{"formula": "MgZnSe2", "sg": "P-4m2", "case": "Zr replacing Mg (ZrMg), an ordered alloy", "xc": "r²SCAN+rVV10", "distance from the Zr atom to its nearest neighbour, Se (charge +2) [Å]": 2.57, "displacement of the Zr atom from the lattice site (charge +2) [Å]": 0.01, "distance from the Zr atom to its nearest neighbour, Se (charge +1) [Å]": 2.61, "displacement of the Zr atom from the lattice site (charge +1) [Å]": 0.01, "distance from the Zr atom to its nearest neighbour, Se (charge 0) [Å]": 2.66, "displacement of the Zr atom from the lattice site (charge 0) [Å]": 0.02}